DFT results

[DFT-r2SCAN] Au12In5Si2 (space group C2/m, No. 12): density of states at the Fermi level = 0.23 per eV per atom
[DFT-r2SCAN] V2FeRu3 (space group P4/mmm, No. 123): density of states at the Fermi level = 0.77 per eV per atom
[DFT-r2SCAN] trivanadium silicide (space group I-42m, No. 121): density of states at the Fermi level = 0.52 per eV per atom
[r²SCAN+U] Mg30AlVO32 (space group P4/mmm, No. 123): density of states at the Fermi level = 0.026 per eV per atom